DFT results

DFT (r2SCAN) gives the (010) surface of Y2Ni3B6 (space group Cmmm) (12.9 Å film) a surface energy γ of 2.89 J/m2. MACE-MPA-0 (machine-learned potential) gives the (11-20) surface of RuCo3 (space group P-6m2) (6.4 Å film) a surface energy γ of 2.58 J/m2. hybrid DFT (HSE06) predicts that the (101̄1) facet of RuRh₄ (space group R3̄m) (9.2-Å-thick slab) (remark: doubtful: it includes the strain energy of another functional's geometry) has a surface energy γ of 2.70 J/m2. SevenNet-0 (machine-learned potential) gives the (100) facet of CoIn₅ (space group I4/mcm) (3.5-Å-thick slab) a surface energy γ of 0.56 J/m2.